At the r²SCAN+rVV10 level, a surface Ti atom (bonded to 5 O, and to C of the adsorbate; 0.9 Å below the adsorbate-free surface's top heavy atom) beside the adsorbed product of the step InMe3 → InMe2* + Me* on clean rutile TiO₂(110) (θ = 0.87 nm⁻²) (remark: the product may have lower forms) shows a minimum bond distance r_min(Ti–O) of 1.94 angstrom, a longest Ti-O bond distance of 2.37 angstrom and a distance from surface Ti to the bonded C atom of the adsorbate of 2.07 angstrom.